Compound  Symmetry  Case  Functional  Result
Al₅N₆Sc  P3m1  -  PBEsol  hole effective mass mh* harmonically averaged over directions 1.382 m_0
Cl₂CsIn  Cmcm  -  r²SCAN  hole effective mass mh* harmonically averaged over directions 0.636 m_0
Bi₄S₃Te₃  -  ultrathin sheet, +3% uniaxial strain in its plane, at right angles to a shortest lattice vector  PBEsol  hole effective mass mh* harmonically averaged over directions 0.641 m_0; elastic strain energy 4.152 meV atom⁻¹; σ2D (uniaxial, tensile positive) 1.593 N/m
Mg₃O₇Ti₂  Cmc2₁  -  PW91  hole effective mass mh* harmonically averaged over directions 1.025 m_0